| Compound | Space group | Method | Volume [Å³/atom] |
|---|---|---|---|
| TiVSn | No. 139 | DFT (PBEsol) | 17.3 |